W2SSe3 [P3m1] (uniaxial strain ε = -0.5% along [1-100]) was studied in PET-OMat-S+D3(BJ) (machine-learned potential), where its strain energy Es equals 0.284 meV atom⁻¹ and its axial stress under uniaxial loading (tensile positive) equals -0.957 GPa.
B20 RuSi ((110)-plane biaxial strain: +0.75%) was studied in RPBE, where its strain energy Es equals 1.777 meV atom⁻¹ and its direction-averaged in-plane stress σip (positive for tension) equals 2.845 GPa.